Calculated properties

We ran r2SCAN meta-GGA on CmPd₃ (space group Pm-3m, cubic) and found that its log-log slope of magnetic moment versus volume is 0.07 and its bulk modulus B is 134 GPa.
We ran r²SCAN+U on NiCr(PO₄)₂ (space group P2₁/m, monoclinic) and found that its log-log slope of magnetic moment versus volume is -0.14 and its bulk modulus B is 56.4 GPa.